{"formula": "amorphous Si3N4 with 4.3×10¹⁴ cm⁻² NH2 and 4.3×10¹⁴ cm⁻² NH", "case": "reaction N-H* + TiI4 → N-TiI3* + HI, 1.16 nm² cell", "xc": "r²SCAN+rVV10", "remark": "its edge-sharing tetrahedra may be unusually reactive; one patch of a glass that a learned potential made; other bonds change too; the slab has a lower form", "product-state length of the newly formed Ti–N bond [Å]": 1.88}